DFT results

According to DFT (PBEsol), NaC9H7O7 (space group P-1) (-1% uniaxial strain along [001]) (remark: doubtful) has a direction-averaged hole mass mh (harmonic mean) of 2.619 m₀.
According to vdW-DF3-opt1, triclinic C4H12F4O2Se2Sn2 (space group P-1) has a direction-averaged hole mass mh (harmonic mean) of 2.281 m₀.